hexagonal SnCoIn2 (space group P63/mmc) was studied in r2SCAN meta-GGA (remark: doubtful; without LO-TO splitting), where its highest Γ-point phonon frequency equals 158 1/cm.